1. low-cristobalite SiO2(101) carrying 4.9 single (Q³) SiOH groups per 100 Å², reaction O-AlMe2* + AcOH → O-AlMe(OAc)* + CH4 (co-reactant's ligand exchange; following O-H* + AlMe3 → O-AlMe2* + CH4; the grafted Al is bonded to one O and one OH of the surface), 1.63 nm² cell: rev-vdW-DF2//r²SCAN+rVV10 (remark: r2SCAN+rVV10 missed its lab check on barriers) Ea (from the adsorbed state) 0.33 eV, TS energy relative to isolated reactants -0.59 eV, ΔE‡_rev (adsorbed products → TS) 1.51 eV